| formula | system | theory | remark | isotropic hyperfine constant a(²⁹Si) [MHz] | axial spin-dipolar term b of the ²⁹Si A-tensor (A∥ = a_iso + 2b) [MHz] |
|---|---|---|---|---|---|
| c-Si | substitutional Zn neighboring Fe at an interstitial site, charge -1, spin 3/2, about C3v symmetry, nucleus: Si with 4 Si at 2.35 to 2.36 Å, 4.61 Å from the atom with the most spin, mean of 3 alike | PBEsol on HSE06 geometries | the isotropic part lacks core polarization | -0.10 | -0.42 |
| β-Si₃N₄ | Ga substituting for Si, charge 0, spin 1/2, about Cs symmetry, nucleus: Si with 4 N at 1.73 to 1.74 Å, 3.35 Å from the atom with the most spin, mean of 4 alike | DD-PBE0 on HSE06 geometries | the isotropic part lacks core polarization | 4.39 | -0.50 |
| 4H-SiC | Mg substituting for Si neighboring a vacant C site, 4H polytype, charge -1, spin 1/2, on the hexagonal site of C and the quasi-cubic site of Si, about Cs symmetry, nucleus: Si with 4 C at 1.88 to 1.89 Å, 6.26 Å from the atom with the most spin, mean of 2 alike | HSE06 | the isotropic part lacks core polarization | -15.9 | -1.16 |